r2SCAN+rVV10 with HSE06 band edges gives antisite Se on the Sb sublattice in Sb2TeSe2 in No. 160 (Wyckoff position 3a (0, 0, 0)) a (+/0) charge transition level above the VBM of 0.10 eV, a (+/0) charge transition level below the CBM of 0.54 eV, a (0/-) charge transition level above the VBM of 0.27 eV and a (0/-) charge transition level below the CBM of 0.38 eV. r2SCAN+rVV10 with HSE06 band edges predicts that a vacancy on the Cl sublattice in Hg3Se2Cl2 in No. 199 has a (+/-) charge transition level above the VBM of 2.16 eV and a (+/-) charge transition level below the CBM of 0.73 eV. r2SCAN with HSE06 band edges gives Sc on W's site in Sc2WO6 in P42/mnm (remark: further charges may be stable) a (2-/3-) charge transition level above the VBM of 0.94 eV and a (2-/3-) charge transition level below the CBM of 2.99 eV. HSE06 hybrid DFT predicts that a vacancy on the Cd sublattice in Cd3Mg2TeS4 in No. 119 (at (0, 0, 0.19) on a 4e lattice site) has a (-/2-) charge transition level above the VBM of 1.07 eV and a (-/2-) charge transition level below the CBM of 0.70 eV. r2SCAN meta-GGA gives C incorporated on the O sublattice in c-diindium trioxide (remark: at or just beyond a band edge in HSE06) a (2+/-) charge transition level above the VBM of 1.87 eV. r2SCAN meta-GGA gives Sr incorporated on the Hf sublattice complexed with Ta incorporated on the Hf sublattice in hafnium(IV) oxide (HfO2) in No. 29 (remark: some electrons of Sr_Hf–Ta_Hf(-6) may be the host's own; Sr_Hf–Ta_Hf(-6) may not be converged; Sr_Hf–Ta_Hf(-7) may not be converged; some electrons of Sr_Hf–Ta_Hf(-7) may be the host's own) a (6-/7-) charge transition level above the VBM of 5.10 eV. HSE06 hybrid DFT gives Si on B's site in NaBS2O8 in P2/c a (+/-) charge transition level above the VBM of 4.73 eV and a (+/-) charge transition level below the CBM of 3.51 eV. r2SCAN with HSE06 band edges gives substitutional Cu in diamond (carbon) a (-/2-) charge transition level above the VBM of 4.15 eV and a (-/2-) charge transition level below the CBM of 1.15 eV. HSE06 hybrid DFT predicts that Mg incorporated on the Ga sublattice in zinc-blende gallium monoarsenide in No. 216 has a (0/-) charge transition level above the VBM of 0.03 eV and a (0/-) charge transition level below the CBM of 1.32 eV. When GaAs (F-43m) is measured, the defect level above the valence band is 0.028 eV (for Mg, shallow acceptor). When GaAs (zincblende, F-43m) is measured, the defect level above the valence band is 0.028 eV (for Mg, acceptor, Ga site). r2SCAN with HSE06 band edges gives Cu on Li's site in LiH in Fm-3m a (3+/2+) charge transition level above the VBM of 0.04 eV, a (3+/2+) charge transition level below the CBM of 3.93 eV, a (2+/+) charge transition level above the VBM of 0.84 eV, a (2+/+) charge transition level below the CBM of 3.13 eV, a (+/0) charge transition level above the VBM of 1.57 eV and a (+/0) charge transition level below the CBM of 2.40 eV. r2SCAN with HSE06 band edges gives Zr on Y's site in KY3F10 in Fm-3m (remark: further charges may be stable) a (+/0) charge transition level above the VBM of 7.11 eV, a (+/0) charge transition level below the CBM of 2.06 eV, a (0/-) charge transition level above the VBM of 8.22 eV, a (0/-) charge transition level below the CBM of 0.95 eV, a (-/3-) charge transition level above the VBM of 8.61 eV and a (-/3-) charge transition level below the CBM of 0.55 eV. r2SCAN with HSE06 band edges gives antisite Li on the Mg sublattice in Li2Mg2S3O12 in No. 60 (remark: further charges may be stable) a (0/-) charge transition level above the VBM of 2.11 eV and a (0/-) charge transition level below the CBM of 5.66 eV.